Computed values

Formula & System & Theory & Remark & Result \\
\hline
amorphous InGaZnO4 & In atom (neighbours O at 2.09, 2.11, 2.14, 2.17 and 2.21 Å; nearest metal Zn at 3.12 Å; 5.17 Å from the defect) at an O vacancy (charge +1; the missing O was bonded to 1 In, 1 Ga and 1 Zn; nearest metals In at 1.9 Å, Zn at 2.1 Å, Ga at 2.3 Å, In at 3.0 Å and In at 3.4 Å) & DFT-r2SCAN & not checked against measurements; a learned potential made the glass; it may ionize in a larger cell; this method's Ga and In couplings were 30 to 70% too small in two measured radicals; the isotropic part lacks core polarization; this form is never the stable one in HSE06 & ¹¹⁵In isotropic hyperfine coupling constant 125 MHz; smallest-magnitude principal value of the ¹¹⁵In hyperfine tensor 123 MHz; ¹¹⁵In hyperfine coupling tensor principal component (intermediate in magnitude) 123 MHz; ¹¹⁵In A-tensor principal value (largest by absolute value) 128 MHz \\
reaction Ru(EtCp)(dmpd)* → Ru(CH3C(CH)CHC(CH2)CH3)(EtCp)* + H* on Ru(0001) precovered with 5.0 O per nm² & 1.59 nm² cell, dmpd: 2,4-dimethylpentadienyl & harmonic transition-state theory on optB88-vdW//rev-vdW-DF2 & the same calculation in rev-vdW-DF2 missed its lab check on clean surfaces' barriers; any barrier to entering the layer is left out; may be too fast, as any rise to the separated fragments isn't counted & log10(s$_{r}$) at 300 °C, with s$_{r}$ the reactive sticking coefficient without blocking by the layer 0.0 \\